The reaction O-GaMe2* + O3 → O-GaMe(OOOMe)* (oxidant's insertion; following O-H* + GaMe3 → O-GaMe2* + CH4; the grafted Ga is bonded to one O and one OH of the surface) on α-cristobalite SiO2(101) with 4.9 single Si-OH groups per nm² (1.63 nm² supercell) was studied in r²SCAN+rVV10 (remark: not checked against measurements; a higher saddle may lie on the way; a lower path may exist; one determinant describes ozone poorly; the saddle covers only a later part of the step; the saddle covers only part of the step; the saddle may be that of another motion), where its barrier for the reverse reaction equals 2.27 eV.